Calculated properties

| Compound | Case | Theory | Remark | Result |
|---|---|---|---|---|
| a-InGaZnO₄ | O atom (neighbours Ga at 1.89 Å (which has 4 O), Ga at 1.92 Å (4 O), In at 2.20 Å (5 O), Zn at 2.20 Å (5 O); 2.54 Å from the defect) at an O vacancy (charge +2; the missing O was bonded to 3 In and 1 Ga; nearest metals Ga at 2.2 Å, In at 2.2 Å, In at 2.3 Å, In at 2.6 Å and Ga at 3.4 Å) | r²SCAN ΔSCF | not checked against measurements; a learned potential made the glass; without the cell's charged background, about 0.2 eV higher per unit of positive charge | core-level O 1s binding-energy shift (relative to its element's mean in the defect-free film) 1.25 eV |
| amorphous SiO₂ with a surface OH density of 4.1 nm⁻² | O atom (in C3H9O3Si; bonded to C and Si; accepting an H bond from O) of the adsorbed product of the step O-H* + SiPh(OMe)3 → O-Si(OMe)3* + C6H6, areal coverage of 0.69 per square nanometer | r²SCAN ΔSCF on r²SCAN+rVV10 geometries | not checked against measurements; one small patch, and a learned potential made the glass; the surface is metastable, as it has a lower form; the product may have lower forms | core-level O 1s binding-energy shift (relative to O bonded to C and Si in gaseous SiPh(OMe)3) 0.72 eV; initial-state part of the O 1s shift (relative to O bonded to C and Si in gaseous SiPh(OMe)3) 1.27 eV; final-state (screening) part of the O 1s shift (relative to O bonded to C and Si in gaseous SiPh(OMe)3) -0.55 eV |
| bare W(110) | O atom (in C5MoO5; bonded to C, and to W of the surface) of the adsorbed product of the step Mo(CO)6 → Mo(CO)5* + CO*, coverage 0.88 per nm² | r²SCAN ΔSCF on r²SCAN+rVV10 geometries | not checked against measurements; the product may have lower forms | core-level O 1s binding-energy shift (relative to O bonded to C in gaseous hexacarbonylmolybdenum, after adding the adsorbate-free surface's work function) -4.18 eV; initial-state part of the O 1s shift (relative to O bonded to C in gaseous hexacarbonylmolybdenum, after adding the adsorbate-free surface's work function) -1.11 eV; final-state (screening) part of the O 1s shift (relative to O bonded to C in gaseous hexacarbonylmolybdenum, after adding the adsorbate-free surface's work function) -3.07 eV |
| SiO₂/Si(110) system with nitrogen incorporation | O atom (bonded to 2 Si at 1.61 to 1.64 Å with an angle of 161°; 3.1 Å from the defect's centre; 0.7 Å into the amorphous SiO2 from the interface) at a Si dangling bond (backed by three Si, a centre of the Pb family) (charge 0; spin moment 1 μB; 0.8 Å into the Si from the interface) in a stack | HSE06 ΔSCF | atoms' shifts narrowly missed their lab check; one small model of the interface; the mean of any spin-split line | core-level O 1s binding-energy shift (relative to the same atom without the defect) 0.00 eV |
| amorphous oxide with a metal composition of In:Ga:Zn = 2:1:1 | O atom (neighbours Ga at 1.83 Å (which has 4 O), In at 2.13 Å (5 O), In at 2.16 Å (5 O)), melt-quench model no. 7, without defects | r²SCAN ΔSCF | not checked against measurements; a learned potential made the glass | core-level O 1s binding-energy shift (relative to its element's mean in the defect-free film) -0.11 eV |
| amorphous Al2O3 on β-Ga2O3(-201) | O atom (bonded to 3 Al at 1.74 to 1.93 Å; 2.8 Å from the defect's centre; 3.5 Å into the amorphous Al2O3 from the interface) at an O vacancy (charge 0; 5.4 Å into the amorphous Al2O3 from the interface) in a stack | HSE06 ΔSCF | atoms' shifts narrowly missed their lab check; one small model of the interface; the glass has partly ordered | core-level O 1s binding-energy shift (relative to the same atom without the defect) -0.28 eV |
| amorphous oxide with a metal composition of In:Ga:Zn = 4:1:1 | O atom (neighbours Ga at 1.86 Å (which has 4 O), Ga at 1.90 Å (4 O), In at 2.19 Å (5 O); 2.61 Å from the defect) at interstitial H (charge -1; as H on metal; nearest metals Zn at 1.7 Å, Ga at 1.7 Å, Zn at 2.3 Å, Zn at 2.7 Å and Ga at 3.1 Å) | LAK ΔSCF on r²SCAN geometries | not checked against measurements; a learned potential made the glass; usually not the lowest form at this charge; without the cell's charged background, about 0.2 eV higher per unit of positive charge | core-level O 1s binding-energy shift (relative to its element's mean in the defect-free film) 0.36 eV |
| amorphous In-Ga oxide (In:Ga = 1:2) | O atom (neighbours Ga at 1.86 Å (which has 4 O), Ga at 1.96 Å (5 O), Ga at 2.17 Å (5 O), In at 2.28 Å (7 O)), defect-free, quenched sample 1 | HSE06 ΔSCF on r²SCAN geometries | not checked against measurements; a learned potential made the glass | core-level O 1s binding-energy shift (relative to its element's mean in the defect-free film) 0.13 eV |
| a-In-Zn-O (cation ratio In:Zn = 2:1) | O atom (neighbours In at 2.13 Å (which has 6 O), In at 2.17 Å (5 O), In at 2.18 Å (5 O), In at 2.24 Å (5 O)), melt-quench model no. 2, without defects | LAK ΔSCF on r²SCAN geometries | not checked against measurements; a learned potential made the glass | core-level O 1s binding-energy shift (relative to its element's mean in the defect-free film) -0.09 eV |
| O-covered Ir(111) (0.25 ML, fcc sites, 2×2) | O atom (bonded to H and C, and to Ir of the surface; donating an H bond to O) of intact adsorbed EtOH, areal coverage of 0.98 per square nanometer | PBEsol ΔSCF on r²SCAN+rVV10 geometries | not checked against measurements | core-level O 1s binding-energy shift (relative to O bonded to H and C in gaseous EtOH, after adding the adsorbate-free surface's work function) -0.36 eV |
| Si(100)-(2×1) with the dangling bond of every dimer atom saturated by one Cl | O atom (bonded to Ru; one of 2 alike) of intact adsorbed RuO4, areal coverage of 0.85 per square nanometer | r²SCAN ΔSCF on r²SCAN+rVV10 geometries | not checked against measurements; at best metastable, as a reacted form is lower; a bond of the surface opens; less sure, as electrons probably drifted into a level that the hole pulls down | core-level O 1s binding-energy shift (relative to O bonded to Ru in gaseous RuO4) -2.75 eV; final-state (screening) part of the O 1s shift (relative to O bonded to Ru in gaseous RuO4) -2.40 eV |
| 0.25 ML O(hcp)/Ru(0001)-(2×2) | O atom (bonded to H and C; donating an H bond to O) of intact adsorbed acetic acid, areal coverage of 0.99 per square nanometer | PBEsol ΔSCF on r²SCAN+rVV10 geometries | not checked against measurements | core-level O 1s binding-energy shift (relative to O bonded to H and C in gaseous AcOH, after adding the adsorbate-free surface's work function) -1.64 eV |